Simulation summary

clean silicon (001) surface with a 2×1 reconstruction, neutral Al atom on Si's site, cell cross-section 2.36 nm² parallel to the surface; r2SCAN+rVV10 (remark: includes a rearrangement of the surface); mean length of the Al atom's bonds to the host (in the third atomic layer (under a dimer row)): 2.65 Å; mean length of the Al atom's bonds to the host (in the fourth atomic layer (under a dimer row)): 2.49 Å